Within OFR2, intermetallic MnCoIrSn [Pmmm] is found to have an enthalpy of formation of -0.1 eV per atom.
Rb₄HCl₂Br [P2/m] was studied in evGW@r2SCAN, where its theoretical lowest direct band-gap energy E_dir equals 7.171 eV.